crystal	space group	case	measured	theory	remark	result
Rh8CdZn7Sb8	Fm-3m	(111)-oriented surface	-	r²SCAN	on the Zn side of (111), next to Rh	r2SCAN H2* dissociation barrier 0.12 eV; ETS(H2 dissociation, r²SCAN) -0.33 eV
RaSc2Os	R-3m	-	-	r²SCAN	-	calculated density 6.86 g cm⁻³; energy relative to the most stable decomposition products 425 meV per atom; energy of cohesion 4.31 eV atom⁻¹
Sc4TiTaC5	Cm	single nitrogen impurity atom	-	r²SCAN	-	heat of solution of nitrogen on the carbon sublattice -3.87 eV; enthalpy of solution of N substituting for C at the solubility limit 0.13 eV; relaxation volume of N on the C site -2.4 Å³
LiCaMg4Cr4Si5O20(AsO4)	C2	-	-	r²SCAN+U	-	calculated density 3.90 g cm⁻³
MnRhB2	P21/c	-	-	r²SCAN	-	net magnetic moment μ 0.74 Bohr magnetons per atom
ZrMnAl	Imma	-	-	r²SCAN, from the Fermi surface	-	mean free-carrier plasma frequency ωpl 3.29 eV
AgCu2O4	C2/m	-	-	r²SCAN	-	shear modulus 30 GPa; Young's modulus E 82 GPa
Ir2Si2O7	C2/m	-	-	r²SCAN	-	cell volume per atom 11.1 Å^3/atom
CdInBr3	Pnma	-	-	r²SCAN+rVV10	-	shear modulus 10 GPa; Young's modulus E 27 GPa
GeMoO5	P4/n	-	-	r²SCAN	-	shear modulus 39 GPa; Young's modulus E 90 GPa
NaLuI4	P2/c	-	-	HSE	-	calculated minimum vertical gap between the valence and conduction bands 4.33 eV; calculated density 4.53 g cm⁻³
K3W4O12	Im-3m	-	-	r²SCAN	-	calculated density 7.36 g cm⁻³; energy relative to the most stable decomposition products 10 meV per atom; energy of cohesion 5.95 eV atom⁻¹; N(EF) 0.18 per eV per atom
Sr2GaCrO6	Fm-3m	-	-	r²SCAN+U	-	bulk modulus 182 GPa
α-Fe2O3	R-3c	-	formation enthalpy -824.2 kJ/mol (α, 298 K)	r²SCAN+U	-	formation energy -1.70 eV atom⁻¹
Y2(CN2)3	C2/m	-	-	the study of doping limits (r²SCAN, against HSE06's band edges)	-	EC − EF at the n-type doping limit -0.23 eV; E_pin(p-type) − E_VBM 1.18 eV
SnSiF6	C2/c	-	-	r²SCAN+rVV10	-	formation energy -3.09 eV atom⁻¹
NiZn3	Pm-3m	(110)-oriented surface, spin-restricted	-	r²SCAN	-	specific surface energy 1.34 J/m²
Ir3Sb3Te8	Cmcm	(010)-oriented surface	-	r²SCAN	-	work function φ 4.90 eV
PdPtSe2	P42/mmc	-	-	r²SCAN	-	formation energy -0.37 eV atom⁻¹
Sn(OH)F3	P21/m	-	-	r²SCAN+rVV10	-	formation energy -2.12 eV atom⁻¹
ordered Cs0.5Na0.5F	Pnma	-	-	r²SCAN+rVV10	-	cell volume per atom 18.5 Å^3/atom
ordered W0.5Mo1.5N3	P63/mcm	-	-	r²SCAN	-	net magnetic moment μ 0.00 Bohr magnetons per atom
CsCd2F5·2H2O	Immm	-	-	r²SCAN+rVV10	-	calculated minimum vertical gap between the valence and conduction bands 4.43 eV
Hf2O3(OH)2	P21/c	-	-	r²SCAN	-	net magnetic moment μ 0.00 Bohr magnetons per atom